Simulation summary

With RPBE//r²SCAN+rVV10, we obtain for the etch step (*Ge)2(*SiH)GeH + HF(g) + H2O(g) → (*Ge)2(*SiH)GeF + H2(g) + H2O(g) (HF replacing H, with H2O as the proton's relay) on Si0.5Ge0.5(100)-(2×1) slab with every dimer atom bonded to a single H (in-plane supercell area: 1.22 nm2) (remark: r2SCAN+rVV10 missed its lab check on barriers; one random arrangement of the alloy) a ΔE‡ relative to the adsorbed state of 1.24 eV, an E_TS − E_separated reactants of 1.28 eV, a reverse barrier height referenced to the adsorbed products of 1.58 eV and a maximum energy climb along the path through desorption, from any state to a later one of 1.28 eV.
Calculations on Pt(MeCp)Me3 adsorbed on Si(110), with one H on each top Si atom (intact molecule, surface coverage 0.80 nm^-2) with HSE06-D3//r²SCAN+rVV10 (remark: not checked against measurements) yield an adsorption energy (negative if bound) of -0.61 eV.
With rev-vdW-DF2, we obtain for C2H2 on N/Ti-terminated TiN(100) a ΔZPE of adsorption of 0.09 eV, a q_Bader(ads) of -0.29 e, a Δφ on adsorption at 1.07 nm² per adsorbate of 0.17 eV and a highest harmonic wavenumber of the adsorbate of 3053 cm-1.
With harmonic transition-state theory on r²SCAN+rVV10//rev-vdW-DF2, we obtain for the reaction SiH4* → SiH3* + H* on Mo(110) precovered with 6.2 Br per nm² (1.12 nm² cell) (remark: the same calculation in rev-vdW-DF2 missed its lab check on clean surfaces' barriers; an adsorbed state may be short-lived) a log10 of the site-normalized backward rate constant in s⁻¹ at unit coverages, 300 °C of 5.4.